Q: What does DD-RSH-CAM give for a Re_Al center in cubic AlGa3P4 (space group P-43m, cubic) (alloy with ordered site occupancies)?
A: The distance between Re and its nearest neighbor P in the 0 charge state is 2.29 Å, the off-center distance of the Re dopant, charge state 0 is 0.01 Å, the distance between Re and its nearest neighbor P in the -1 charge state is 2.29 Å and the off-center distance of the Re dopant, charge state -1 is 0.12 Å.